trigonal Co₂AlGe₂ (P3̄m1) (-2% biaxial strain in the (0001) plane) was studied in DFT-PBEsol, where its electronic density of states near the Fermi level (within about 0.2 eV) equals 0.356 states/eV per atom, its strain energy equals 9.269 meV per atom and its avg. in-plane stress (+ = tension) equals -5.684 GPa.
L12 VIr₃ (at 3 GPa) was studied in DFT (LDA), where its electronic density of states near the Fermi level (within about 0.2 eV) equals 0.564 states/eV per atom and its avg. Fermi velocity v_F equals 4.710 10⁵ m/s.
Within MS-PBEl, hexagonal Pd₆Ge₂S (P6̄2m) is found to have an electronic density of states near the Fermi level (within about 0.2 eV) of 0.365 states/eV per atom.
Within BEEF-vdW, tetragonal ScTiRh (P4/nmm) (on the lattice of ScTiCu) is found to have an electronic density of states near the Fermi level (within about 0.2 eV) of 1.102 states/eV per atom.
Within DFT-HSE06, Hf2CrN (R-3m) is found to have an electronic density of states near the Fermi level (within about 0.2 eV) of 0.325 states/eV per atom, a degree of spin polarisation around E_F of 0.86 % and a largest local spin magnetic moment μ_spin of 4.211 Bohr magnetons.
Within DFT-PBEsol, tetragonal La₅In (P4/mmm) is found to have an electronic density of states near the Fermi level (within about 0.2 eV) of 1.404 states/eV per atom, a G_VRH of 15.48 GPa, a Hill Young's modulus E_H of 39.59 GPa, an elastic tensor component C11 of 49.98 GPa, an elastic tensor component C12 of 9.12 GPa and an elastic tensor component C13 of 28.64 GPa.
rhombohedral SrAu₂In (R3̄m) was studied in DFT-PBEsol, where its electronic density of states near the Fermi level (within about 0.2 eV) equals 0.435 states/eV per atom, its avg. Fermi velocity v_F equals 8.858 10⁵ m/s, its G_VRH equals 23.14 GPa, its Hill Young's modulus E_H equals 60.43 GPa, its elastic tensor component C11 equals 118.1 GPa and its elastic tensor component C12 equals 61.49 GPa.
tetragonal IrCo₂GeSi₂ (P4mm) was studied in DFT-r2SCAN, where its electronic density of states near the Fermi level (within about 0.2 eV) equals 0.630 states/eV per atom.